DFT results

| compound | case | functional | remark | result |
|---|---|---|---|---|
| bond scission in SiHCl₃* yielding SiHCl₂* + Cl* on Si-terminated CoSi₂(111) after adsorption of an additional 16.1 Si atoms nm⁻² | 1.12 nm² cell | harmonic transition-state theory on RPBE//rev-vdW-DF2 | - | log10 of the backward rate constant in s⁻¹ (300 °C, per site at unit coverages) -2.0; log10 of the reaction probability per collision from the gas (300 °C) -14.9 |
| HCHO* → HCO* + H* on Ru(0001) at a DMBD precoverage of 1.3 nm⁻² | 1.59 nm² cell, dmbd: 2,3-dimethylbutadiene | harmonic transition-state theory on r2SCAN+rVV10//rev-vdW-DF2 | the same calculation in rev-vdW-DF2 missed its lab check on clean surfaces' barriers; an adsorbed state may be short-lived | log10 of the backward rate constant in s⁻¹ (300 °C, per site at unit coverages) 8.9 |
| the reaction Rh(cyclo[CCHCHCHCH])(cod)* → Rh(cod)* + cyclo[CCHCHCHCH]* on Rh(100) | cod: 1,5-cyclooctadiene | harmonic transition-state theory on rev-vdW-DF2 | this method missed its lab check on barriers | log10 of the backward rate constant in s⁻¹ (300 °C, per site at unit coverages) 11.8 |
| H₂O₂* → OOH* + H* on EtCp-precovered Ir(111) (1.9 EtCp/nm²) | 1.61 nm² cell | harmonic transition-state theory on rev-vdW-DF2 | this method missed its lab check on clean surfaces' barriers; an adsorbed state may be short-lived | log10 of the backward rate constant in s⁻¹ (300 °C, per site at unit coverages) 9.3 |
| AlH(CH₃)₂I* → Al(CH₃)₂I* + H* on θ-CuAl₂(101) (Al/Cu-terminated) | - | harmonic transition-state theory on rev-vdW-DF2 | this method missed its lab check on barriers; an adsorbate has partly split; the barrier may be far too high, as the path may not begin at the reactant's lowest pose; the path may not begin at the reactant's pose; no saddle was found on the path | log10 of the backward rate constant in s⁻¹ (300 °C, per site at unit coverages) 10.6 |
| dissociation of adsorbed H₂O into adsorbed OH and H on Cl-precovered Mo(110) (8.9 Cl atoms per nm²) | 1.12 nm² cell | harmonic transition-state theory on r2SCAN+rVV10//rev-vdW-DF2 | the same calculation in rev-vdW-DF2 missed its lab check on clean surfaces' barriers; the layer rearranges into a higher form than its reference, and a lower one may exist; the barrier may be too high, as the path starts above the reactants' lowest state | log10 of the backward rate constant in s⁻¹ (300 °C, per site at unit coverages) -2.3 |
| decomposition of adsorbed SiH₃Cl to adsorbed SiH₂Cl and adsorbed H on silicon-terminated C54 TiSi₂(111) with 5.9 preadsorbed iodine atoms per square nanometer | 1.36 nm² cell | harmonic transition-state theory on rev-vdW-DF2 | this method missed its lab check on clean surfaces' barriers; the surface itself rearranges; the layer has a lower arrangement that the search missed; the saddle has no imaginary mode on a rigid slab; the layer rearranges into a higher form than its reference, and a lower one may exist | log10 of the backward rate constant in s⁻¹ (300 °C, per site at unit coverages) 7.5 |
| the reaction Si2H6* + Cl* → SiH3SiH2* + HCl* on Si-terminated Mo5Si3(110) | - | harmonic transition-state theory on r2SCAN+rVV10//rev-vdW-DF2 | the same calculation in rev-vdW-DF2 missed its lab check on barriers; only an estimate, as no saddle converged; a reactant or product has no intact minimum | log10 of the backward rate constant in s⁻¹ (300 °C, per site at unit coverages) 7.8 |